Calculated properties

Compound; Theory; Length of the first reactant's molybdenum–carbon bond undergoing reaction [Å]; BO_Mayer(Mo–C) of the reacting bond in reactant 1; Hirshfeld atomic charge on molybdenum in reactant 1 [e]; d(H–Cl) of the reacting bond in the second reactant [Å]; MBO of the reacting H–Cl bond in reactant 2
the gas-phase protolysis MoCp2Cl2 + HCl → MoCpCl3 + CpH; ωB97X-D3(BJ); 2.22; 2.61; 0.50; 1.28; 0.99